Computed values

compound; case; functional; remark; result
an O vacancy with added 2 H near the interface of amorphous HfO2 on amorphous InGa3Zn2O8; 2.5 Å into the amorphous InGa3Zn2O8 from interface 1; r2SCAN; "one site in one model; one charge is only metastable; the glass itself may hold the carrier; the passivant doesn't stay bonded at the defect; includes a wider rearrangement of the stack; the same calculation in HSE06 missed its lab check"; thermodynamic transition level ε(+4/+2) relative to the valence band maximum of amorphous InGa₃Zn₂O₈ 1.87 eV
near-interface oxygen vacancy in a-Al₂O₃/a-InGa₃Zn₂O₈; at a depth of 0.8 Å in amorphous InGa₃Zn₂O₈ from interface 2; r2SCAN; "one site in one model; one charge is only metastable; a lower structure may be missing; the same calculation in HSE06 missed its lab check"; thermodynamic transition level ε(+2/0) relative to the valence band maximum of amorphous InGa₃Zn₂O₈ 2.81 eV